DFT results

We ran PBEsol (partly with r²SCAN force constants) + T-matrix and Boltzmann transport on Sc on C's site in 4H-SiC (P63mc) (4H polytype, hexagonal (h) C site, charge +1, Sc relaxed off the site, like an interstitial beside a vacancy, no free-carrier scattering, 1e20 defects/cm³, averaged over directions) (remark: the same calculation in r2SCAN missed its lab check on dopants that give free carriers; the defect's scattering is probably a little low; from a small supercell, whose images affect the defect strongly) and found that its lattice thermal conductivity at 200 K is 280 W/(m K), its lattice thermal conductivity at 400 K is 119 W/(m K) and its lattice thermal conductivity at 600 K is 82.0 W/(m K).

When Sn on Mg's site in MgO (Fm-3m) (neutral, 1e20 defects/cm³) is calculated with HSE06 (partly with r²SCAN force constants) + T-matrix and Boltzmann transport (remark: the same calculation in r2SCAN missed its lab check), the lattice thermal conductivity at 200 K is 49.9 W/(m K), the lattice thermal conductivity at 400 K is 28.6 W/(m K) and the lattice thermal conductivity at 600 K is 19.5 W/(m K).

When Cr on Ga's site in ZnInGaO4 (R3m) (ordered model, charge +1, 2 unpaired electrons, no free-carrier scattering, 1e20 defects/cm³, averaged over directions) is calculated with PBEsol (partly with r²SCAN force constants) + T-matrix and Boltzmann transport (remark: the same calculation in r2SCAN missed its lab check on dopants that give free carriers; the defect's scattering is probably a little low; leaves out scattering by the defect's spin or reorientation; the real, disordered material conducts heat much less well), the lattice thermal conductivity at 200 K is 38.3 W/(m K), the lattice thermal conductivity at 400 K is 15.7 W/(m K) and the lattice thermal conductivity at 600 K is 9.81 W/(m K).

When a substitutional tungsten atom (W_C) in cubic diamond (C) (defect charge +1, spin moment 1 μB, 1×10²⁰ defects per cm³, phonon-electron scattering not included) is calculated with r²SCAN + T-matrix and Boltzmann transport (remark: this method missed its lab check on dopants that give free carriers; leaves out scattering by the defect's spin or reorientation; rough, as its electronic state depends on the k-points; the force constants are rough), the lattice thermal conductivity at 200 K is 342 W/(m K), the lattice thermal conductivity at 400 K is 327 W/(m K) and the lattice thermal conductivity at 600 K is 322 W/(m K).

We ran PBEsol (partly with r²SCAN force constants) + T-matrix and Boltzmann transport on a vacancy on the O sublattice of beta-Ga2O3 (C2/m) (O site, CN = 4, q = +2, N_def = 1e20 cm^-3, no phonon-carrier scattering, directional avg.) (remark: the same calculation in r2SCAN missed its lab check on dopants that give free carriers; the defect's scattering is probably a little low; a lower structure may have been missed; this charge state may not be the stable one) and found that its lattice thermal conductivity at 200 K is 21.0 W/(m K), its lattice thermal conductivity at 400 K is 10.5 W/(m K) and its lattice thermal conductivity at 600 K is 7.14 W/(m K).

When Zn on Sn's site in rutile SnO2 (P42/mnm) (charge -2, no free-carrier scattering, 1e20 defects/cm³, averaged over directions) is calculated with r²SCAN + T-matrix and Boltzmann transport (remark: this method missed its lab check on dopants that give free carriers; the defect's scattering is probably a little low; the change in the bonds probably reaches beyond the atoms calculated), the lattice thermal conductivity at 200 K is 60.3 W/(m K), the lattice thermal conductivity at 400 K is 28.9 W/(m K) and the lattice thermal conductivity at 600 K is 19.0 W/(m K).

When Rh on Al's site in alpha-Al2O3 (R-3c) (neutral, 1e20 defects/cm³, averaged over directions) is calculated with HSE06 (partly with r²SCAN force constants) + T-matrix and Boltzmann transport (remark: the same calculation in r2SCAN missed its lab check), the lattice thermal conductivity at 200 K is 51.0 W/(m K), the lattice thermal conductivity at 400 K is 22.2 W/(m K) and the lattice thermal conductivity at 600 K is 14.8 W/(m K).

We ran PBEsol (partly with r²SCAN force constants) + T-matrix and Boltzmann transport on iron at an interstitial site (Fe_i) in AlN (1 × 10^20 defects per cm^3, each with charge +1 and 3 unpaired electrons, no scattering by free carriers, mean over crystal directions) (remark: the same calculation in r2SCAN missed its lab check on dopants that give free carriers; the defect's scattering is probably a little low; leaves out scattering by the defect's spin or reorientation) and found that its lattice thermal conductivity at 200 K is 186 W/(m K), its lattice thermal conductivity at 400 K is 103 W/(m K) and its lattice thermal conductivity at 600 K is 73.8 W/(m K).